With PBEsol, we obtain for O7 Sb2 Zn2 [C2/m, #12] a ⟨dNN⟩ (Zn site, 6-fold coordination) of 2.242 Å.